Relaxed structures from a DFT study of Ge on Si's site next to a vacancy of C in SiC (P63mc)

They can include metastable forms and reference structures, such as a clean host or a free molecule. Learned potentials proposed many of the starting structures, and made any amorphous part.

A periodic cell (C199GeSi199, charge +1, net moment 1 μB), relaxed in r2SCAN:
399
Lattice="15.3893 0 0 -7.6947 13.3275 0 0 0 20.1545" pbc="T T T"
Si 9.235 0.002 0
Si 12.315 0.006 0.002
Si 7.698 2.667 -0.001
Si 10.778 2.667 0.002
Si 9.236 5.333 -0.001
Si -4.615 7.999 -0.002
Si 7.697 7.999 -0.001
Si -6.153 10.664 -0.002
Si 3.08 10.666 -0.001
Si 6.158 10.664 -0.001
C 0.004 0.001 1.885
C 3.082 0 1.885
C 6.159 0.002 1.888
C 9.238 0.003 1.892
C 12.319 0.011 1.902
C -1.526 2.674 1.886
C 1.551 2.67 1.88
C 4.627 2.669 1.883
C 7.703 2.667 1.891
C 10.785 2.667 1.902
C -3.076 5.335 1.885
C 0.01 5.341 1.88
C 3.085 5.336 1.884
C 6.161 5.334 1.888
C 9.238 5.333 1.891
C -4.614 7.999 1.89
C -1.538 8.001 1.885
C 1.546 8.004 1.883
C 4.621 8.001 1.888
C 7.698 7.999 1.89
C -6.153 10.665 1.89
C -3.076 10.664 1.888
C 0.003 10.665 1.888
C 3.083 10.67 1.891
C 6.159 10.666 1.891
Si 0.017 1.778 2.491
Si 3.093 1.776 2.505
Si 6.163 1.778 2.516
Si 9.241 1.778 2.521
Si 12.331 1.789 2.524
Si 1.549 4.449 2.508
Si 4.623 4.445 2.514
Si 7.699 4.445 2.518
Si 10.776 4.447 2.518
Si -1.53 4.458 2.491
Si -3.074 7.112 2.517
Si 0.006 7.123 2.505
Si 3.083 7.113 2.514
Si 6.159 7.111 2.518
Si 9.236 7.111 2.519
Si -4.614 9.776 2.518
Si -1.537 9.778 2.516
Si 1.543 9.781 2.516
Si 4.62 9.777 2.518
Si 7.698 9.776 2.519
Si -6.151 12.441 2.517
Si -3.074 12.44 2.516
Si 0.003 12.442 2.518
Si 3.082 12.446 2.521
Si 6.161 12.441 2.518
C 0.039 1.774 4.394
C 3.103 1.772 4.396
C 6.168 1.777 4.413
C 9.25 1.78 4.42
C 1.546 4.448 4.407
C 4.623 4.444 4.412
C 7.7 4.443 4.416
C 10.779 4.445 4.418
C -1.523 4.479 4.394
C -3.075 7.106 4.419
C 0.008 7.133 4.396
C 3.082 7.113 4.412
C 6.158 7.11 4.415
C 9.236 7.109 4.416
C -4.617 9.774 4.417
C -1.538 9.778 4.413
C 1.545 9.785 4.413
C 4.619 9.779 4.416
C 7.696 9.776 4.416
C -6.156 12.444 4.419
C -3.075 12.439 4.413
C 0.004 12.442 4.415
C 6.16 12.444 4.418
C 3.088 12.453 4.42
C 12.358 1.805 4.467
Si -0.001 0.003 5.033
Si 3.084 -0.001 5.033
Si 6.158 0 5.036
Si 9.235 0.002 5.04
Si 12.323 0.004 5.043
Si -1.448 2.719 4.952
Si 1.581 2.663 5.007
Si 4.63 2.667 5.032
Si 7.702 2.667 5.037
Si 10.781 2.675 5.043
Si -3.076 5.33 5.033
Si 3.086 5.336 5.031
Si 6.159 5.333 5.036
Si 9.234 5.333 5.038
Si 0.018 5.369 5.007
Si -4.616 7.997 5.037
Si -1.537 8.004 5.033
Si 1.546 8.009 5.032
Si 4.62 8 5.036
Si 7.695 7.998 5.037
Si -6.156 10.664 5.037
Si -3.077 10.663 5.037
Si 0.001 10.665 5.036
Si 3.082 10.669 5.037
Si 6.157 10.663 5.038
C 15.357 0.046 6.929
C 1.596 2.624 6.882
C 10.755 2.648 6.932
C 4.621 2.663 6.923
C 7.692 2.661 6.928
C 3.077 5.331 6.922
C 6.156 5.331 6.927
C 9.233 5.326 6.929
C 12.335 5.281 6.929
C -0.008 5.402 6.882
C -1.548 8 6.924
C 1.538 8.003 6.923
C 4.616 7.998 6.927
C 7.693 7.996 6.928
C 10.776 7.987 6.928
C -3.083 10.66 6.927
C -0.006 10.659 6.926
C 3.072 10.663 6.928
C 6.15 10.665 6.929
C 9.226 10.671 6.928
C -4.619 13.319 6.924
C -1.545 13.325 6.926
C 1.527 13.321 6.93
C 4.592 13.323 6.932
Ge -0.056 3.522 7.43
Si 13.784 0.841 7.633
Si 1.546 0.88 7.556
Si 4.613 0.886 7.557
Si 7.684 0.884 7.561
Si 10.746 0.874 7.571
Si 12.237 3.521 7.633
Si 3.087 3.558 7.555
Si 6.154 3.555 7.56
Si 9.215 3.556 7.569
Si -1.544 6.232 7.556
Si 1.547 6.226 7.555
Si 4.617 6.22 7.558
Si 7.691 6.22 7.561
Si 10.768 6.204 7.566
Si -3.081 8.887 7.559
Si -0.005 8.884 7.557
Si 3.077 8.884 7.56
Si 6.154 8.883 7.561
Si 9.228 8.882 7.562
Si -4.617 11.548 7.559
Si -1.544 11.548 7.558
Si 1.529 11.545 7.561
Si 4.609 11.534 7.569
Si 7.679 11.555 7.566
C 1.531 0.882 9.447
C 3.065 3.551 9.446
C -1.549 6.217 9.447
C 1.529 6.211 9.446
C 4.61 0.886 9.452
C 7.686 0.886 9.456
C 10.761 0.882 9.462
C 13.834 0.875 9.489
C -0.041 3.531 9.451
C 12.291 3.548 9.489
C 6.147 3.552 9.454
C 9.223 3.55 9.46
C 4.611 6.217 9.452
C 7.69 6.217 9.455
C 10.768 6.215 9.456
C -3.083 8.883 9.453
C -0.006 8.881 9.452
C 3.072 8.88 9.454
C 6.151 8.883 9.455
C 9.229 8.883 9.454
C -4.622 11.548 9.453
C -1.545 11.548 9.453
C 1.532 11.546 9.456
C 4.608 11.544 9.46
C 7.687 11.55 9.456
Si 1.526 2.657 10.064
Si 4.608 2.663 10.076
Si 7.682 2.661 10.083
Si 10.747 2.653 10.1
Si 13.832 2.656 10.105
Si -0.014 5.326 10.064
Si 3.071 5.328 10.075
Si 6.15 5.329 10.079
Si 9.226 5.329 10.084
Si 12.305 5.339 10.09
Si -1.545 7.997 10.078
Si 1.531 7.991 10.076
Si 4.612 7.993 10.079
Si 7.69 7.995 10.08
Si 10.768 7.996 10.079
Si -3.083 10.66 10.079
Si -0.008 10.658 10.079
Si 3.067 10.654 10.083
Si 6.149 10.658 10.084
Si 9.231 10.659 10.079
Si -4.62 13.324 10.078
Si -1.547 13.324 10.079
Si 1.524 13.32 10.085
Si 4.592 13.312 10.1
Si 7.698 13.319 10.09
C 1.528 2.664 11.956
C 4.61 2.664 11.963
C 7.687 2.663 11.969
C 10.763 2.66 11.978
C 13.84 2.66 11.98
C -0.007 5.323 11.956
C 3.072 5.328 11.962
C 6.151 5.329 11.966
C 9.229 5.329 11.969
C 12.307 5.329 11.972
C -1.544 7.993 11.965
C 1.534 7.992 11.963
C 4.612 7.994 11.966
C 7.69 7.995 11.967
C 10.768 7.994 11.966
C -3.083 10.66 11.966
C -0.006 10.659 11.967
C 3.071 10.658 11.969
C 6.151 10.66 11.969
C 9.228 10.66 11.966
C -4.623 13.326 11.965
C -1.545 13.325 11.967
C 1.531 13.324 11.971
C 4.607 13.323 11.978
C 7.69 13.325 11.972
Si -0.004 1.775 12.602
Si 3.071 1.776 12.593
Si 6.148 1.775 12.598
Si 9.222 1.772 12.606
Si 12.301 1.772 12.61
Si -1.544 4.441 12.602
Si 1.534 4.44 12.592
Si 4.612 4.441 12.596
Si 7.688 4.441 12.6
Si 10.766 4.441 12.603
Si -3.083 7.109 12.601
Si -0.005 7.104 12.593
Si 3.073 7.105 12.596
Si 6.151 7.106 12.598
Si 9.229 7.107 12.6
Si -4.621 9.772 12.598
Si -1.544 9.771 12.598
Si 1.533 9.769 12.598
Si 4.611 9.77 12.6
Si 7.691 9.771 12.6
Si -6.158 12.436 12.601
Si -3.083 12.437 12.598
Si -0.008 12.435 12.6
Si 3.067 12.433 12.606
Si 6.151 12.435 12.604
C -0.003 1.776 14.494
C 3.074 1.777 14.488
C 6.152 1.776 14.493
C 9.229 1.775 14.497
C 12.307 1.775 14.5
C -1.542 4.442 14.494
C 1.536 4.441 14.487
C 4.614 4.442 14.49
C 7.692 4.441 14.494
C 10.769 4.441 14.496
C -3.081 7.107 14.494
C -0.003 7.106 14.488
C 3.075 7.107 14.49
C 6.153 7.107 14.493
C 9.231 7.107 14.494
C -4.62 9.772 14.492
C -1.542 9.772 14.492
C 1.536 9.772 14.493
C 4.614 9.773 14.494
C 7.692 9.773 14.494
C -6.158 12.438 14.494
C -3.081 12.438 14.492
C -0.004 12.438 14.494
C 3.073 12.437 14.498
C 6.152 12.438 14.496
Si 3.076 0 15.115
Si 6.152 -0.001 15.116
Si 15.387 -0.001 15.117
Si 1.537 2.666 15.114
Si 4.614 2.665 15.114
Si 7.691 2.665 15.118
Si 10.768 2.664 15.12
Si 13.848 2.665 15.118
Si -0.002 5.33 15.114
Si 3.076 5.33 15.113
Si 6.153 5.331 15.116
Si 9.23 5.33 15.118
Si 12.309 5.331 15.117
Si -1.541 7.996 15.115
Si 1.537 7.995 15.114
Si 4.614 7.995 15.116
Si 7.692 7.996 15.117
Si 10.77 7.996 15.117
Si -3.08 10.661 15.115
Si -0.003 10.661 15.116
Si 3.075 10.66 15.118
Si 6.153 10.661 15.118
Si 9.231 10.661 15.117
Si 1.534 13.326 15.12
Si 4.613 13.325 15.12
C 0 0 17.006
C 3.078 0.001 17.003
C 6.155 0 17.005
C 9.233 0 17.008
C 12.311 0 17.008
C -1.539 2.666 17.006
C 1.539 2.666 17.003
C 4.617 2.666 17.003
C 7.695 2.666 17.007
C 10.772 2.666 17.008
C -3.078 5.332 17.006
C 0 5.332 17.003
C 3.078 5.332 17.002
C 6.156 5.332 17.004
C 9.233 5.331 17.007
C -4.618 7.997 17.005
C -1.539 7.997 17.003
C 1.539 7.997 17.003
C 4.617 7.997 17.004
C 7.694 7.997 17.006
C -6.156 10.662 17.005
C -3.078 10.662 17.004
C 0 10.663 17.005
C 3.078 10.663 17.007
C 6.155 10.663 17.007
Si 1.54 0.889 17.632
Si 4.617 0.889 17.633
Si 7.694 0.889 17.636
Si 10.772 0.889 17.638
Si 13.85 0.889 17.635
Si 0.001 3.556 17.631
Si 3.079 3.556 17.631
Si 6.156 3.555 17.634
Si 9.234 3.554 17.638
Si 12.311 3.555 17.635
Si -1.539 6.221 17.632
Si 1.54 6.221 17.631
Si 4.617 6.221 17.633
Si 7.694 6.22 17.635
Si 10.772 6.221 17.634
Si -3.078 8.886 17.633
Si 0 8.886 17.633
Si 3.078 8.886 17.634
Si 6.156 8.886 17.635
Si 9.233 8.886 17.635
Si -4.617 11.551 17.633
Si -1.539 11.551 17.634
Si 1.538 11.551 17.636
Si 4.617 11.552 17.638
Si 7.695 11.55 17.634
C 1.542 0.89 19.528
C 4.619 0.89 19.529
C 7.697 0.89 19.532
C 10.775 0.891 19.536
C 13.853 0.891 19.532
C 0.005 3.557 19.528
C 3.083 3.557 19.527
C 6.161 3.556 19.53
C 9.239 3.555 19.536
C 12.314 3.556 19.532
C -1.537 6.222 19.528
C 1.544 6.224 19.527
C 4.62 6.222 19.529
C 7.698 6.221 19.532
C 10.774 6.222 19.53
C -3.077 8.887 19.529
C 0.002 8.887 19.529
C 3.082 8.889 19.53
C 6.158 8.888 19.532
C 9.235 8.887 19.532
C -4.615 11.551 19.529
C -1.538 11.552 19.53
C 1.541 11.553 19.532
C 4.619 11.556 19.536
C 7.697 11.552 19.53
Si 0.004 0 20.147
Si 3.081 0 20.149
Si -1.534 2.669 20.145
Si 1.546 2.669 20.144
Si 4.622 2.668 20.148
Si -3.076 5.335 20.147
Si 0.006 5.337 20.144
Si 3.083 5.335 20.148
Si -1.538 8 20.149
Si 1.543 8.001 20.148
Si 6.158 0.001 20.152
Si 6.159 5.333 20.152
Si 4.62 7.999 20.152
Si -3.076 10.664 20.151
Si 0.001 10.664 20.152

A periodic cell (C199GeSi199), relaxed in r2SCAN:
399
Lattice="15.3893 0 0 -7.6947 13.3275 0 0 0 20.1545" pbc="T T T"
Si 6.159 0.002 -0.001
Si 9.238 0.003 0.004
Si 12.318 0.011 0.012
Si 7.703 2.667 0.002
Si 10.785 2.666 0.012
Si 6.163 5.334 -0.002
Si 9.24 5.333 0.003
Si -4.613 7.999 0.001
Si 4.623 8.001 -0.002
Si 7.7 8 0.001
Si -6.152 10.665 0.001
Si 0.003 10.665 -0.001
Si 3.083 10.669 0.002
Si 6.161 10.667 0.003
C 0.007 0.003 1.882
C 3.084 0 1.883
C 6.161 0.002 1.888
C 9.241 0.005 1.894
C 12.324 0.02 1.911
C -1.517 2.679 1.886
C 1.561 2.674 1.873
C 4.634 2.671 1.879
C 7.71 2.668 1.892
C 10.796 2.667 1.911
C -3.072 5.336 1.882
C 0.018 5.346 1.873
C 3.092 5.339 1.881
C 6.167 5.335 1.888
C 9.244 5.333 1.893
C -4.611 7.999 1.892
C -1.536 8.002 1.883
C 1.552 8.009 1.879
C 4.626 8.004 1.888
C 7.702 8.001 1.891
C -6.151 10.667 1.892
C -3.075 10.664 1.888
C 0.004 10.666 1.888
C 3.087 10.674 1.892
C 6.162 10.67 1.893
Si 0.026 1.783 2.494
Si 3.1 1.778 2.502
Si 6.169 1.779 2.517
Si 9.249 1.78 2.528
Si 4.629 4.447 2.514
Si 7.705 4.445 2.521
Si 10.784 4.446 2.527
Si -1.521 4.463 2.494
Si 1.554 4.452 2.505
Si -3.071 7.108 2.522
Si 0.011 7.127 2.502
Si 3.087 7.117 2.514
Si 6.163 7.113 2.519
Si 9.24 7.11 2.522
Si -4.614 9.776 2.522
Si -1.536 9.778 2.517
Si 1.547 9.785 2.517
Si 4.624 9.782 2.521
Si 7.699 9.778 2.522
Si -6.152 12.445 2.522
Si -3.073 12.44 2.517
Si 0.005 12.442 2.519
Si 6.164 12.448 2.527
Si 3.088 12.452 2.528
Si 12.352 1.801 2.557
C 0.065 1.779 4.374
C 3.121 1.771 4.387
C 6.176 1.777 4.412
C 9.259 1.779 4.423
C 4.63 4.446 4.41
C 7.705 4.443 4.417
C 10.786 4.442 4.423
C -1.505 4.498 4.374
C 1.557 4.453 4.401
C -3.072 7.1 4.423
C 0.016 7.149 4.387
C 3.087 7.118 4.41
C 6.162 7.112 4.415
C 9.238 7.107 4.418
C -4.618 9.773 4.42
C -1.54 9.777 4.412
C 1.548 9.792 4.412
C 4.622 9.783 4.417
C 7.696 9.778 4.418
C -6.16 12.448 4.423
C -3.075 12.437 4.412
C 0.003 12.441 4.415
C 3.092 12.461 4.423
C 6.162 12.452 4.423
C 12.398 1.827 4.506
Si -0.006 0.026 5.044
Si 3.083 0.001 5.034
Si 6.157 0 5.037
Si 9.235 0.001 5.043
Si 1.602 2.661 4.999
Si 4.64 2.667 5.032
Si 7.71 2.665 5.041
Si -1.363 2.768 5.042
Si -3.059 5.314 5.044
Si 3.092 5.34 5.03
Si 6.166 5.334 5.038
Si 9.243 5.329 5.042
Si 0.027 5.388 4.999
Si -4.612 7.992 5.041
Si -1.536 8.001 5.034
Si 1.552 8.016 5.032
Si 4.624 8.004 5.038
Si 7.699 7.999 5.039
Si -6.158 10.669 5.041
Si -3.079 10.662 5.038
Si 0 10.664 5.037
Si 3.085 10.676 5.041
Si 6.158 10.672 5.042
Si 12.329 0.018 5.064
Si 10.797 2.672 5.064
C 15.313 0.097 6.937
C 1.63 2.632 6.87
C 10.723 2.632 6.944
C 4.629 2.665 6.922
C 7.686 2.658 6.93
C 12.357 5.216 6.937
C 3.088 5.337 6.918
C 6.161 5.332 6.927
C 9.236 5.318 6.932
C 0.016 5.427 6.87
C -1.551 7.989 6.923
C 1.545 8.008 6.922
C 4.62 8.002 6.927
C 7.694 7.997 6.928
C 10.778 7.971 6.93
C -3.09 10.656 6.927
C -0.014 10.652 6.926
C 3.067 10.659 6.93
C 6.146 10.671 6.932
C 9.214 10.68 6.93
C -4.63 13.321 6.923
C -1.555 13.321 6.926
C 1.505 13.309 6.932
C 4.563 13.302 6.944
Ge -0.069 3.514 7.297
Si 1.526 0.896 7.547
Si 3.093 3.56 7.546
Si -1.539 6.206 7.547
Si 1.551 6.23 7.546
Si 4.604 0.887 7.554
Si 7.674 0.881 7.561
Si 10.723 0.86 7.569
Si 9.215 3.545 7.571
Si 6.156 3.553 7.558
Si 4.622 6.223 7.555
Si 7.699 6.219 7.56
Si 10.791 6.169 7.563
Si -3.083 8.878 7.556
Si -0.008 8.875 7.554
Si 3.077 8.886 7.558
Si 6.157 8.89 7.56
Si 9.229 8.883 7.56
Si -1.551 11.544 7.557
Si 1.521 11.537 7.561
Si 4.599 11.539 7.571
Si -4.625 11.55 7.556
Si 7.66 11.592 7.563
Si 13.677 0.965 7.652
Si 12.291 3.366 7.652
C 1.523 0.881 9.442
C -0.061 3.519 9.403
C 3.061 3.551 9.44
C -1.554 6.21 9.442
C 1.527 6.207 9.44
C 4.604 0.885 9.45
C 7.679 0.882 9.457
C 10.75 0.876 9.467
C 13.817 0.864 9.516
C 9.215 3.546 9.464
C 12.274 3.538 9.516
C 6.143 3.551 9.454
C 4.611 6.216 9.451
C 7.69 6.216 9.455
C 10.767 6.208 9.455
C -3.085 8.879 9.452
C -0.01 8.876 9.45
C 3.069 8.876 9.454
C 6.15 8.883 9.455
C 9.228 8.882 9.454
C -4.626 11.547 9.452
C -1.55 11.545 9.453
C 1.525 11.54 9.457
C 4.6 11.539 9.464
C 7.681 11.552 9.455
Si 1.507 2.66 10.038
Si -0.021 5.307 10.038
Si 10.74 2.65 10.106
Si 13.823 2.65 10.101
Si 4.601 2.663 10.072
Si 7.677 2.659 10.082
Si 3.067 5.325 10.068
Si 6.149 5.328 10.076
Si 9.225 5.324 10.082
Si 12.3 5.323 10.086
Si -1.548 7.986 10.072
Si 1.528 7.984 10.072
Si 4.61 7.992 10.076
Si 7.689 7.993 10.078
Si 10.766 7.99 10.074
Si -3.088 10.656 10.075
Si -0.013 10.652 10.077
Si 3.063 10.651 10.082
Si 6.145 10.659 10.082
Si 9.224 10.661 10.074
Si -4.631 13.325 10.071
Si -1.554 13.322 10.077
Si 1.519 13.316 10.085
Si 4.587 13.308 10.106
Si 7.682 13.322 10.086
C 1.521 2.664 11.943
C -0.01 5.317 11.943
C 4.606 2.663 11.961
C 7.683 2.66 11.971
C 10.755 2.655 11.987
C 13.839 2.66 11.985
C 3.07 5.327 11.959
C 6.149 5.328 11.965
C 9.227 5.326 11.97
C 12.304 5.327 11.973
C -1.547 7.989 11.962
C 1.531 7.989 11.961
C 4.611 7.993 11.965
C 7.689 7.993 11.967
C 10.765 7.991 11.964
C -3.087 10.657 11.965
C -0.01 10.655 11.966
C 3.067 10.655 11.971
C 6.148 10.659 11.97
C 9.225 10.659 11.964
C -4.628 13.324 11.962
C -1.55 13.323 11.966
C 1.525 13.32 11.974
C 4.598 13.318 11.987
C 7.688 13.324 11.973
Si -0.007 1.774 12.598
Si 3.064 1.776 12.584
Si 6.144 1.773 12.597
Si 9.218 1.768 12.609
Si 12.299 1.77 12.61
Si -1.545 4.438 12.598
Si 1.529 4.437 12.582
Si 4.609 4.44 12.592
Si 7.687 4.438 12.599
Si 10.765 4.438 12.603
Si -3.085 7.104 12.598
Si -0.008 7.097 12.584
Si 3.071 7.103 12.592
Si 6.15 7.105 12.596
Si 9.227 7.104 12.598
Si -4.625 9.769 12.594
Si -1.548 9.767 12.594
Si 1.529 9.766 12.597
Si 4.609 9.769 12.599
Si 7.688 9.771 12.598
Si -6.163 12.436 12.598
Si -3.088 12.435 12.594
Si -0.013 12.432 12.599
Si 3.062 12.43 12.609
Si 6.147 12.435 12.603
C -0.003 1.775 14.494
C 3.071 1.776 14.484
C 6.15 1.775 14.492
C 9.226 1.772 14.502
C 12.306 1.774 14.502
C -1.542 4.442 14.494
C 1.534 4.44 14.483
C 4.613 4.441 14.488
C 7.691 4.44 14.494
C 10.768 4.44 14.498
C -3.083 7.106 14.493
C -0.004 7.103 14.484
C 3.075 7.106 14.488
C 6.152 7.106 14.492
C 9.23 7.106 14.494
C -4.622 9.771 14.491
C -1.544 9.77 14.49
C 1.534 9.77 14.492
C 4.612 9.772 14.494
C 7.69 9.772 14.494
C -6.16 12.436 14.493
C -3.084 12.437 14.49
C -0.007 12.436 14.495
C 3.07 12.435 14.502
C 6.151 12.437 14.498
Si 3.073 0 15.112
Si 1.536 2.665 15.111
Si 4.612 2.664 15.111
Si 7.689 2.663 15.119
Si 10.767 2.663 15.121
Si 13.848 2.664 15.117
Si -0.002 5.329 15.111
Si 3.074 5.329 15.109
Si 6.152 5.33 15.114
Si 9.23 5.329 15.118
Si 12.308 5.33 15.116
Si -1.542 7.993 15.112
Si 1.535 7.993 15.111
Si 4.613 7.995 15.114
Si 7.691 7.995 15.116
Si 10.769 7.995 15.115
Si -3.082 10.66 15.113
Si -0.005 10.659 15.115
Si 3.073 10.659 15.119
Si 6.152 10.66 15.118
Si 9.23 10.66 15.115
Si -1.545 13.325 15.115
Si 1.532 13.324 15.123
Si 4.611 13.325 15.121
Si 7.692 13.326 15.116
C 0 0 17.005
C 3.078 0.001 17.001
C 6.155 0 17.005
C 9.233 0 17.011
C 12.311 0.001 17.01
C -1.538 2.666 17.006
C 1.541 2.667 17.001
C 4.618 2.666 17.001
C 7.695 2.666 17.008
C 10.772 2.665 17.01
C -3.078 5.331 17.005
C 0.002 5.332 17.001
C 3.079 5.332 16.998
C 6.156 5.332 17.004
C 9.234 5.33 17.008
C -4.618 7.997 17.004
C -1.538 7.997 17.001
C 1.539 7.998 17.001
C 4.617 7.997 17.004
C 7.695 7.997 17.006
C -6.156 10.662 17.004
C -3.078 10.662 17.002
C 0 10.662 17.005
C 3.078 10.663 17.008
C 6.155 10.663 17.008
Si 1.54 0.89 17.632
Si 4.617 0.889 17.633
Si 7.694 0.889 17.638
Si 10.773 0.889 17.642
Si 13.851 0.89 17.637
Si 0.002 3.556 17.631
Si 3.081 3.556 17.629
Si 6.157 3.555 17.634
Si 9.236 3.554 17.641
Si 12.312 3.554 17.637
Si -1.537 6.22 17.632
Si 1.542 6.221 17.629
Si 4.619 6.221 17.632
Si 7.696 6.22 17.636
Si 10.773 6.221 17.635
Si -3.078 8.885 17.632
Si 0.001 8.885 17.633
Si 3.079 8.887 17.634
Si 6.157 8.886 17.636
Si 9.234 8.886 17.636
Si -4.617 11.551 17.632
Si -1.539 11.551 17.634
Si 1.539 11.551 17.638
Si 4.617 11.553 17.641
Si 7.695 11.551 17.635
C 1.544 0.892 19.526
C 4.621 0.891 19.528
C 7.699 0.89 19.534
C 10.778 0.892 19.539
C 13.855 0.893 19.533
C 0.008 3.559 19.526
C 3.088 3.559 19.523
C 6.165 3.557 19.529
C 9.244 3.554 19.54
C 12.318 3.557 19.533
C -1.534 6.223 19.526
C 1.548 6.226 19.523
C 4.624 6.224 19.528
C 7.701 6.222 19.532
C 10.776 6.223 19.53
C -3.076 8.887 19.528
C 0.004 8.888 19.528
C 3.085 8.892 19.529
C 6.161 8.89 19.532
C 9.238 8.888 19.533
C -4.614 11.552 19.528
C -1.537 11.552 19.53
C 1.542 11.554 19.534
C 4.622 11.56 19.54
C 7.699 11.553 19.53
Si 0.005 0.002 20.15
Si 3.082 0.001 20.149
Si 1.55 2.671 20.143
Si 4.626 2.669 20.147
Si -3.074 5.335 20.15
Si 0.01 5.338 20.143
Si 3.087 5.336 20.147
Si -1.537 8 20.149
Si 1.547 8.003 20.147
Si -1.53 2.671 20.151
Si -3.076 10.664 20.152
